Simulation summary

formula  case  theory  shortest C-Si bond distance [Å]  d_max(C–Si) [Å]  carbon–carbon bond length to the adsorbed species [Å]
bare 4H-polytype SiC(11-20)  surface C atom (bonded to 3 Si, and to C of the adsorbate; level with the adsorbate-free surface's top heavy atom) beside intact adsorbed pyridine, θ = 0.93 nm⁻²  r²SCAN+rVV10  1.84  1.91  1.61